DFT results

When a Zn atom (neighbours O at 1.91, 2.10, 2.13, 2.16 and 2.18 Å; nearest metal Ga at 2.81 Å; 2.59 Å from the defect) at interstitial H (charge 0; as H on metal; nearest metals Zn at 2.0 Å, Ga at 2.3 Å, Ga at 2.5 Å, Zn at 2.6 Å and Zn at 2.7 Å) in non-crystalline InGaZnO4 is calculated with r²SCAN (remark: a learned potential made the glass; the structure isn't a minimum in HSE06; this form is never the stable one in HSE06), the net s spin on the atom (in its PAW sphere) is -0.002 electrons, the net p spin on the atom (in its PAW sphere) is -0.002 electrons and the net d spin on the atom (in its PAW sphere) is 0.003 electrons.